Calculations on F on O's site in amorphous Ga-Zn oxide (Ga:Zn = 1:1) (at an O site originally bonded to Ga at 1.85 Å, Ga at 1.86 Å, Ga at 1.87 Å) with HSE06 (relaxed in HSE06) (remark: a learned potential made the glass; not checked against measurements; one site in one model; the ion has left its site, so it's more like an interstitial near a neutral vacancy; includes a lasting rearrangement of the glass) yield a transition level ε(−1/+1) measured down from the CBM of -0.19 eV.
With r2SCAN+rVV10, we obtain for the clean Ru(10$\bar{1}$0) surface after uptake of 4.4 I atoms/nm² (0.92 nm² cell) (remark: from a provisional projection; r2SCAN+rVV10's magnetism here may be an artefact) a mean ICOHP in the starting surface of the ruthenium–ruthenium back bonds that remain intact, surface Ru subsequently bonded to 1 added I of -1.64 eV and a ⟨ICOHP⟩ of intact Ru–Ru backbonds, after modification, surface Ru with 1 added I of -1.58 eV.
With LAK on r2SCAN+rVV10 geometries, we obtain for HfS$_2$, P-3m1 phase, with 11.1% of Hf replaced by Re (1.7 × 10^21 cm^-3) (bulk layered crystal, periodic array of neutral dopants, at the undoped r2SCAN+rVV10 lattice, no spin-orbit coupling) (remark: not checked against measurements) a band centre of the lowest spin-minority Re d band within the conduction band, measured from the valence band maximum of 1.86 eV, a low-energy edge of the first minority-spin rhenium d level in the conduction band, referenced to the valence band top of 1.49 eV, an upper edge of the lowest minority-spin Re d band in the conduction band, above the VBM of 2.42 eV, a filling fraction of the lowest-lying minority-spin Re d state in the conduction band of 0.0 % and a rhenium share of the lowest minority-spin Re d band in the conduction band of 46 %.
Calculations on a C atom (in a molecule with no bond to the surface; bonded to N and 3 C; one of 2 alike) of intact adsorbed W(NtBu)2(NMe2)2 on (0001) surface of β-Si$_3$N$_4$ with NH$_2$ and NH coverages of 6.0 and 6.0 nm⁻² (coverage 0.67 per nm²) with r2SCAN ΔSCF on r2SCAN+rVV10 geometries (remark: its lab check passed, but had no case like this) yield a BE(C 1s) relative to E$_{vac}$ of the surface prior to adsorption (single-line experimental calibration) of 290.22 eV.
With r2SCAN, we obtain for ZnO (P63mc) with Pb on 1.39% of the Zn sites (5.9×10²⁰ cm⁻³) (periodic array of neutral dopants, at the undoped r2SCAN lattice, no spin-orbit coupling) (remark: not checked against measurements) a doped-to-undoped conduction band velocity ratio at the filling level for one electron per dopant, corrected for supercell band folding of 0.95, a spectral weight retained by the unfolded CB at the energy that one electron per dopant would fill it to of 87 %, a Pb character of the conduction band at the Fermi level corresponding to one electron per dopant of 2.2 % and a conduction-band character from the original atom on the dopant site before substitution, at the one-electron-per-dopant Fermi level of 0.6 %.
Calculations on an extra Ti atom in amorphous AlN (charge +4, Fermi level at mid-gap, mean over cells' lowest sites) with DD-PBE0 on r2SCAN geometries (remark: not checked against measurements; a learned potential made the glass) yield an E$_{sol}$ (ref. free Ti atom) of -3.53 eV.
Calculations on the reaction OH(surface) + HCl(g) → Cl(surface) + H2O(g) on restructured, hydroxylated tetragonal-phase SrTiO$_3$(001) slab, SrO-terminated, with OH bridging pairs of Sr and lattice OH, 6.6 OH per square nanometre swapped for Cl (1.21 nm² cell) with RPBE//r2SCAN+rVV10 (remark: not checked against measurements; a rebuilt layer, which a real surface needn't reach) yield a coverage-averaged reaction energy, 0 → this coverage of -0.78 eV and a mean ΔE$_{rxn}$ from 5.0 nm⁻² up to this coverage of -0.55 eV.
Calculations on a single Ta adatom on monolayer 1T-ZrS2 with rev-vdW-DF2 (remark: the same calculation in r2SCAN+rVV10 missed its lab check on metal adatoms) yield an atomic adsorption energy with respect to the isolated atom (negative means binding) of -6.061 eV.
With HSE06 ΔSCF on r2SCAN geometries, we obtain for an O atom (neighbours Ga at 1.91 Å (which has 4 O), Zn at 2.02 Å (4 O), Zn at 2.15 Å (4 O), In at 2.18 Å (5 O); 2.38 Å from the defect) at an O vacancy (charge +2; the missing O was bonded to 1 In, 1 Ga and 2 Zn; nearest metals Ga at 2.1 Å, Zn at 2.4 Å, In at 2.6 Å, Zn at 2.8 Å and In at 3.1 Å) in amorphous 2:1:2 indium-gallium-zinc oxide (remark: not checked against measurements; a learned potential made the glass; includes a lasting rearrangement of the glass; without the cell's charged background, about 0.2 eV higher per unit of positive charge) a ΔE$_B$(O 1s) with respect to the pristine-film O average of 1.15 eV.
With rev-vdW-DF2, we obtain for HCO/Rh(111) with 1.9 EtCp nm⁻² preadsorbed (1.57 nm² cell) (remark: this method missed its lab check on clean surfaces) a formation energy E$_f$ with respect to gaseous CH$_4$, H$_2$O and H$_2$ of 1.13 eV.
Calculations on an S vacancy in the near-interface region of amorphous SiO$_2$ on a single MoS$_2$ layer (1.5 Å into the monolayer MoS2 from interface 1, at a site bonded to 3 Mo) with HSE06+D3(BJ) (remark: one site in one model; one charge is only metastable; this method missed its lab check) yield an optical charge transition level from +1 to 0 with respect to the VBM of single-layer MoS$_2$, positive upward of 0.16 eV, a reorganization energy in the final charge state, q = +1 → 0 of 0.22 eV and a ΔQ = (Σ m$_i$ ΔR_i²)^½ between charge states +1 and 0 of 2.4 amu^½ Å.
Calculations on a Zn atom (bonded to 4 O at 1.93 to 2.03 Å) in a-Ga-Zn-O (cation ratio Ga:Zn = 2:1) (defect-free, quenched sample 4) with HSE06 on r2SCAN geometries (remark: such values missed their lab check; a learned potential made the glass) yield an electric quadrupole interaction constant C_Q(⁶⁷Zn) of -15.1 MHz.
Calculations on the etch step (*Ge)3Ge(OCH3) + HF(g) → (*Ge)2GeF(OCH3) + *GeH (HF breaking the Ge-Ge back bond) on Ge(111), with one H on each top Ge atom (1.25 nm² cell) with ωB97M-V//r2SCAN+rVV10 (remark: not checked against measurements) yield a ΔE$_{ads}$ before reaction (negative if bound) of -0.54 eV and an E(product) − E(separated reactants) of 0.32 eV.
Calculations on an O atom (in C9H21O3Ti; bonded to C and Ti; one of 3 alike) of the adsorbed product of the step Si-H* + Ti(OiPr)4 → Si-Ti(OiPr)3* + iPrOH on Si0.5Ge0.5(100)-(2×1), with one H on each dimer atom (coverage 0.82 per nm²) with r2SCAN ΔSCF on r2SCAN+rVV10 geometries (remark: not checked against measurements; one random arrangement of the alloy; the product may have lower forms) yield an O 1s core-level shift (CLS) vs. O bonded to C and Ti in gas-phase Ti(OiPr)4 of -0.25 eV, an initial-state part of the O 1s shift (relative to O bonded to C and Ti in gaseous Ti(OiPr)4) of 1.23 eV and a final-state (screening) part of the O 1s shift (relative to O bonded to C and Ti in gaseous Ti(OiPr)4) of -1.48 eV.
Calculations on a complex of a Ga atom occupying a Si lattice site and a Si-on-C antisite (GaSi–SiC) in 4H-SiC (space group P6$_3$mc) (4H polytype, charge 0, spin 1/2, on the hexagonal site of Si and the quasi-cubic site of C, about Cs symmetry) with DD-PBE0 on HSE06 geometries yield a sum of C atomic spin populations of 0.39 electrons, a sum of Ga atomic spin populations of 0.15 electrons and a sum of Si atomic spin populations of 0.46 electrons.
Calculations on the reaction C2H5* → CH3CH* + H* on Al/Cu-terminated θ-CuAl2(101) with r2SCAN+rVV10//rev-vdW-DF2 (remark: not checked against measurements) yield an energy change of the surface reaction, each species adsorbed on its own of 0.49 eV.